When the (0001) surface of VPd3 (P63/mmc) (6.6 Å film) is calculated with DFT-HSE06, the calculated band gap is 0.0 eV.
We ran DFT-HSE06 on the (100) surface of NiCu2Al (I-4m2) (7.2 Å film) and found that its calculated band gap is 0.0 eV.